Task: estimate the r²SCAN result for a neutral As-on-P antisite (site 4 of 5) in GaIn6P5As2 (space group #8) (periodic cell with 42 atoms).
Answer: mean outward relaxation of the nearest neighbours around the defect 0.060 Å and max. displacement of host atoms 0.061 Å

Q: What does HSE12s give for CoCuAl2 (space group Cmme)?
A: The electronic density of states near the Fermi level (within about 0.4 eV) is 0.100 states/eV per atom.

Q: What does vdW-DF3-opt1 give for Pd7Nb (space group #139) (remark: doubtful: it includes the strain energy of another functional's geometry)?
A: The E_f is -0.30 eV per atom.

Q: What does GGA-PBEsol give for Sn2Co2Ca (100) (space group #139) (6.3 Å thick layer)?
A: The electronic density of states near the Fermi level (within about 0.2 eV) is 1.038 states/eV per atom, the spin polarization near E_F is -46.86 % and the maximum spin magnetic moment on a single atom is 0.996 μB.

Task: estimate the HSE result for Bi at the Si position in silicon diphosphate (space group #14) (1 of 4 replaced) (remark: doubtful: a hybrid seldom loses a moment, so this one has probably kept a false state from its start).
Answer: calculated maximum gap around the Fermi energy 4.703 eV, calculated highest occupied to lowest unoccupied eigenvalue gap 0.000 eV, M_tot per cell 0.000 μB and maximum spin magnetic moment on a single atom 0.000 μB

Task: estimate the GGA-PBEsol result for Pd2Co5 (100) (space group #12) (8.4 Å thick layer).
Answer: electronic density of states near the Fermi level (within about 0.2 eV) 1.140 states/eV per atom, spin polarization near E_F -72.91 % and maximum spin magnetic moment on a single atom 1.942 μB

Task: estimate the MACE-MPA-0 (machine-learned potential) result for a neutral missing W atom (next to 4 Mo and 4 W) in Mo4W3 (space group #139) (W-rich case, periodic cell with 35 atoms).
Answer: defect formation enthalpy ΔH_f 3.10 eV

Task: estimate the r²SCAN+rVV10 result for As at the Se position (site 3 of 3) in MoNbSe3Te (space group #164) (1 of 18 replaced).
Answer: lattice parameter along the a axis 3.441 Å, lattice constant c 26.46 Å, average distance from the dopant site to its 3 nearest neighbors 2.551 Å and atomic volume change ΔΩ/Ω_0 -0.360 %

Task: estimate the GAM result for Ag substituting for Mg in MgSc2Ni (space group P4/mmm) (1 in 8) (remark: doubtful: it includes the strain energy of another functional's geometry).
Answer: substitution energy -0.21 eV

Q: What does GGA-PBEsol give for a (010) film of SrLa5Ag6 (about 8 Å thick ({110} on the underlying cubic axes))?
A: The work function φ is 2.99 eV.

Task: estimate the HSE result for YSrSe2F (100) (space group #129) (8.1 Å thick layer).
Answer: calculated smallest direct gap 1.608 eV

Task: estimate the r²SCAN result for Sr at the Y position in Ag2YSi2 (space group #139) (1 of 5 replaced).
Answer: electronic density of states near the Fermi level (within about 0.4 eV) 0.226 states/eV per atom